DFT results

crystal; symmetry; system; method; remark; result; experimental value
Nb₂S; No. 129; -; r²SCAN+D3(BJ); -; "a-axis lattice constant 3.331 Å; c 9.140 Å; D_calc 7.133 g/cm^3; mean NN distance 2.565 Å; minimum distance from Nb to its nearest neighbors 2.524 Å; longest Nb bond length in the first coordination shell 3.331 Å"; -
RbNbSe₃; No. 36; (001) in-plane biaxial strain of +2%; r2SCAN; -; "a-axis lattice constant 7.629 Å; cell length b 13.07 Å; c 6.172 Å; D_calc 4.481 g/cm^3; mean NN distance 2.697 Å; minimum distance from Se to its nearest neighbors 2.413 Å"; -
ordered Ge₀.₇₅Si₀.₂₅; No. 160; -; r2SCAN; -; "a-axis lattice constant 3.966 Å; c 19.43 Å; D_calc 4.630 g/cm^3; mean NN distance 2.414 Å"; -
ordered Si₀.₅Ge₀.₅O₂; No. 9; -; r2SCAN; -; "a-axis lattice constant 4.992 Å; cell length b 8.867 Å; c 8.413 Å; D_calc 2.938 g/cm^3; β (conventional cell) 90.06 °; minimum distance from Si to its nearest neighbors 1.618 Å"; -
Y₂AgAuTe; No. 187; at p = 1.5 GPa; PBEsol; -; "a-axis lattice constant 4.517 Å; c 7.096 Å; D_calc 8.083 g/cm^3; mean NN distance 2.926 Å; minimum distance from Te to its nearest neighbors 3.205 Å; longest Te bond length in the first coordination shell 3.548 Å"; -
SrNiRuGe₂; No. 119; (001) in-plane biaxial strain of +3%; r2SCAN; -; "a-axis lattice constant 4.200 Å; c 10.73 Å; D_calc 6.889 g/cm^3; mean NN distance 2.604 Å; minimum distance from Ru to its nearest neighbors 2.427 Å; longest Ru bond length in the first coordination shell 2.427 Å"; -
CuSn₂GaO₄; No. 12; -; HSE06; -; "a-axis lattice constant 11.91 Å; cell length b 3.239 Å; c 6.143 Å; D_calc 6.271 g/cm^3; mean NN distance 1.957 Å; β (conventional cell) 103.8 °"; -
Mg₅ZnO₆; No. 155; (0001) in-plane biaxial strain of +0.5%; r2SCAN; -; "a-axis lattice constant 6.049 Å; c 12.58 Å; D_calc 3.534 g/cm^3; mean NN distance 2.014 Å; minimum distance from Mg to its nearest neighbors 2.011 Å; longest Mg bond length in the first coordination shell 2.097 Å"; -
CrMnAl; No. 107; -; r2SCAN; -; "a-axis lattice constant 2.843 Å; c 8.739 Å; D_calc 6.296 g/cm^3; mean NN distance 2.408 Å"; -
Sr2CaSbBr3; P4/mmm; -; r2SCAN; -; "a-axis lattice constant 6.392 Å; c 6.216 Å; D_calc 3.771 g/cm^3; mean NN distance 3.121 Å; mean bond length at the Br site for 4-fold coordination 3.167 Å"; -
TiNi2Al; I4/mmm; -; r2SCAN; -; "a-axis lattice constant 4.130 Å; c 5.859 Å; D_calc 6.388 g/cm^3; mean NN distance 2.531 Å; mean bond length at the Ti site for 8-fold coordination 2.532 Å"; TiNi2Al (DO3, Fm-3m): density = 6.38 g/cm³
ordered Mg₀.₂₅Cd₀.₂₅Zn₀.₅S; No. 121; -; r2SCAN; -; "a-axis lattice constant 5.550 Å; c 11.26 Å; D_calc 3.788 g/cm^3; mean NN distance 2.385 Å; minimum distance from Zn to its nearest neighbors 2.354 Å; longest Zn bond length in the first coordination shell 2.354 Å"; -
HfZrSnS₆; No. 146; at p = 2 GPa; r²SCAN+D3(BJ); -; "a-axis lattice constant 6.290 Å; c 17.09 Å; D_calc 4.940 g/cm^3; mean NN distance 2.542 Å; minimum distance from Sn to its nearest neighbors 2.557 Å; longest Sn bond length in the first coordination shell 2.557 Å"; -
L21 VRu₂Si; -; at p = 5 GPa; r2SCAN; not the ground state; "a-axis lattice constant 5.865 Å; D_calc 9.257 g/cm^3; mean NN distance 2.540 Å; minimum distance from V to its nearest neighbors 2.540 Å; longest V bond length in the first coordination shell 2.540 Å; relative volume variation -1.718 %"; -
Rb₂SeCl₄IBr; No. 107; -; r2SCAN; -; "a-axis lattice constant 7.490 Å; c 10.27 Å; D_calc 3.451 g/cm^3; mean NN distance 2.760 Å; minimum distance from Se to its nearest neighbors 2.424 Å; longest Se bond length in the first coordination shell 2.762 Å"; -
ordered MoGe₀.₅Si₁.₅; No. 38; -; r2SCAN; -; "a-axis lattice constant 4.571 Å; cell length b 4.572 Å; c 7.910 Å; D_calc 7.008 g/cm^3; mean NN distance 2.598 Å"; -